Computed values

- β-ZrF4(100) decorated with a single ZrF4 unit, reaction ZrBr* + 3 F* → ZrF3Br(g) at the added Zr atom (originally bonded to 6 F), simulation cell with a 1.54 nm² cross-section parallel to the surface: r²SCAN+rVV10 (remark: not checked against measurements) etch product desorption energy 1.94 eV